At the DFT (r2SCAN) level, NbSr2O3N (#63) shows an electron band mass of 0.30 m₀. According to r2SCAN+U, MnCo3Li2O8 (#12) has an electron band mass of 9.20 m₀.